{"compound": "one added water molecule (whole or as two hydroxyls) in amorphous InGaZnO4 (cooled at 3 K/ps)", "system": "at a site beside a void where it rests at charge 0 as a whole molecule, with O bonded to Zn at 2.08 Å", "method": "DFT (r2SCAN)", "remark": "a learned potential made the glass; not checked against measurements, and a related check on crystals missed; one site in one model", "relative energy of the two-OH form (intact molecule taken as zero) [eV]": 0.23}